Computed values

ωB97X-D3(BJ) predicts that gaseous ReOCl3⁻ (doublet, anion of: trichlorooxorhenium) has a widest angle at rhenium between Re–Cl and Re–O bonds of 116 deg.